DFT results

| Compound | Symmetry | Theory | Remark | Alloy formation enthalpy from the Fm-3m parent compounds Mg6NiO8 and Be6NiO8 [meV per atom] |
|---|---|---|---|---|
| monoclinic Be3 Mg3 Ni1 O8 | No. 12 | DFT (r2SCAN) | doubtful: the cell and its end members may not have kept one structure | 110.6 |